Simulation summary

PBE0-D3(BJ)//ωB97X-D3(BJ) gives Cl atom elimination from Si(CF₃)Cl₃ upon gas-phase electron capture to leave the Si(CF₃)Cl₂⁻ anion (remark: not checked against measurements) a thermochemical threshold energy at 0 K of 1.73 eV.
PBE0-D3(BJ)//ωB97X-D3(BJ) gives the gas-phase dissociative ionization e⁻ + SnMeF2 → SnMeF + F⁺ + 2 e⁻ (remark: not checked against measurements) a thermochemical threshold energy at 0 K of 20.97 eV.
r2SCAN-D4//ωB97X-D3(BJ) predicts that the gas-phase dissociative ionization e⁻ + Mo(CO)3(PH3) → Mo(CO)3⁺ + PH3 + 2 e⁻ (remark: not checked against measurements) has a thermochemical threshold energy at 0 K of 9.49 eV.
B2GP-PLYP-D3(BJ)//ωB97X-D3(BJ) gives the gas-phase dissociative ionization e⁻ + n-C3F7 → C2F4⁺ + CF3 + 2 e⁻ (parent molecule: heptafluoropropyl radical) (remark: not checked against measurements) a thermochemical threshold energy at 0 K of 11.60 eV.
r2SCAN-D4//ωB97X-D3(BJ) predicts that the dipolar dissociation (DD) channel e⁻ + NbI₂ → I⁻ + [NbI]⁺ + e⁻ (gas phase) (remark: not checked against measurements) has a thermochemical threshold energy at 0 K of 7.57 eV.
ωB97M-V//ωB97X-D3(BJ) predicts that the reaction Si₂H₅Cl(g) + e⁻ → SiH₂Cl⁻(g) + SiH₃(g) (parent molecule: chlorodisilane) (remark: not checked against measurements) has a thermochemical threshold energy at 0 K of 1.36 eV.
ωB97M-V//ωB97X-D3(BJ) gives the gas-phase dissociative electron attachment e⁻ + MoCl3(NMe2) → MoCl3⁻ + NMe2 (remark: not checked against measurements) a thermochemical threshold energy at 0 K of 0.25 eV.
CCSD(T)//ωB97X-D3(BJ) gives the gas-phase dissociative electron attachment e⁻ + ZrEtCl2 → ZrEtCl⁻ + Cl (remark: not checked against measurements) a thermochemical threshold energy at 0 K of 4.41 eV.
r2SCAN-D4//ωB97X-D3(BJ) predicts that the gas-phase ion-pair formation e⁻ + SnCl3(acac) → SnCl2(acac)⁺ + Cl⁻ + e⁻ (acac: acetylacetonato) (remark: not checked against measurements) has a thermochemical threshold energy at 0 K of 6.58 eV.
r2SCAN-D4//ωB97X-D3(BJ) predicts that the gas-phase dissociative ionization e⁻ + TiMeCl2 → TiMeCl + Cl⁺ + 2 e⁻ (remark: not checked against measurements) has a thermochemical threshold energy at 0 K of 17.96 eV.
CCSD(T)//ωB97X-D3(BJ) predicts that the gas-phase dissociative ionization e⁻ + SiH3(OAc) → SiH3⁺ + OAc + 2 e⁻ (remark: not checked against measurements) has a thermochemical threshold energy at 0 K of 13.01 eV.
PBE0-D3(BJ)//ωB97X-D3(BJ) gives the gas-phase dissociative ionization e⁻ + HfH → Hf⁺ + H + 2 e⁻ (remark: not checked against measurements; includes a large, rough spin-orbit shift; an atom's spin-orbit lowering may be too small) a thermochemical threshold energy at 0 K of 9.23 eV.
ωB97M-V//ωB97X-D3(BJ) gives the gas-phase dissociative ionization e⁻ + IrHF3 → IrF3⁺ + H + 2 e⁻ (remark: not checked against measurements; includes a large, rough spin-orbit shift; a ground state's spin is unsure) a thermochemical threshold energy at 0 K of 13.29 eV.
r2SCAN-D4//ωB97X-D3(BJ) gives dissociative electron capture by TaO(OH) in the gas phase giving TaO + OH⁻ (remark: not checked against measurements) a thermochemical threshold energy at 0 K of 3.53 eV.
r2SCAN-D4//ωB97X-D3(BJ) gives the gas-phase dissociative ionization e⁻ + IrCp(CO)(NMe3) → IrCp(NMe3)⁺ (rearranged) + CO + 2 e⁻ (remark: not checked against measurements) a thermochemical threshold energy at 0 K of 8.42 eV.
ωB97M-V//ωB97X-D3(BJ) predicts that the gas-phase dissociative ionization e⁻ + Ir(EtCp)2 → Ir(EtCp)⁺ + EtCp + 2 e⁻ (remark: not checked against measurements) has a thermochemical threshold energy at 0 K of 10.83 eV.